First-principles data

Within Boltzmann equation in r2SCAN, BaGa2Te4 [Cccm] (temperature: 300, grain: 50) is found to have a directionally averaged lattice thermal conductivity κ_L at 300 K from the r2SCAN phonon BTE of 1.56 W m⁻¹ K⁻¹ and a phonon thermal conductivity for 50 nm grains at 300 K calculated with r2SCAN of 1.0 W m⁻¹ K⁻¹. Within Boltzmann equation in r2SCAN+rVV10, trigonal MgGa2As2Se2S2 [P-3m1] (temperature: 300) is found to have a directionally averaged lattice thermal conductivity κ_L at 300 K from the r2SCAN phonon BTE of 17.11 W m⁻¹ K⁻¹, a smallest principal value of the lattice thermal conductivity tensor at 300 K from the Boltzmann transport equation with r²SCAN of 0.77 W m⁻¹ K⁻¹, a lattice thermal conductivity anisotropy κ_max/κ_min at 300 K (dispersion-corrected r2SCAN) of 32.9, a mean fractional phonon linewidth ⟨Γ/ω⟩ at T = 300 K from vdW-corrected r²SCAN of 0.9 % and a r2SCAN BTE coherent share of κ_lat at 300 K of 1 %.